When an excess K atom in non-crystalline SnO2 (E_F at midgap) is calculated with PBEsol on r2SCAN geometries (remark: not checked against measurements; a learned potential made the glass), the lowest-energy charge state is 1 e. When Cr on Si's site at the Frank partial of interstitial type in elemental silicon (Si) (space group Fd-3m, #227) (Burgers vector 1/3⟨111⟩, line along ⟨110⟩, fault plane (111), core structure: 5/7 ring, with every atom fourfold, one defect per 15.4 Å of line) is calculated with HSE06 on r2SCAN geometries (remark: not checked against measurements), the stable q (core site, E_F − E_V = E_g/2) is 0.00 e, the most stable charge state in the bulk with the Fermi level at mid-gap is 0.00 e, the 0/-1 charge-state transition energy at the dislocation core, referenced to the bulk valence band edge is 0.66 eV and the ε(0/-1) − E_VBM in the bulk is 0.88 eV.